Computed values

compound & symmetry & theory & remark & ΔH$_{mix}$ relative to Nb$_{3}$Fe (P4/mmm) and V$_{3}$Fe (P4/mmm) [meV atom⁻¹] \\
\hline
tetragonal Fe$_{2}$NbV$_{5}$ & I4/mmm & OFR2 & doubtful: it includes the strain energy of another functional's geometry & 61.88 \\